Calculated properties

With r2SCAN, we obtain for a (110) slab of Mo3PdPtN (P2_13, #198) a work function of 4.56 eV.

With r2SCAN, we obtain for a (10-12) slab of Hf4SnN3 (P6_3/mmc, #194) a work function of 3.32 eV.

Calculations on a (110) slab of W5Ge3 (I4/mcm, #140) with r2SCAN yield a work function of 4.70 eV.

Calculations on a (110) slab of Rh3Ge7 (Im-3m, #229) with r2SCAN yield a work function of 4.53 eV.

With r2SCAN, we obtain for a (331) slab of Pd2AuHg (Fm-3m, #225) a work function of 4.77 eV.

With PBEsol, we obtain for a (211) slab of calcium hexaboride (Pm-3m, #221) a work function of 4.20 eV. Measurements on CaB6 (Pm-3m) find a work function of 2.86 eV (thermionic emitter).

Calculations on a (111) slab of thorium digermanide (Cmcm, #63) with r2SCAN yield a work function of 3.48 eV.

With r2SCAN, we obtain for the (001) surface of CaRu2As2 (I4/mmm) a work function of 2.00 eV.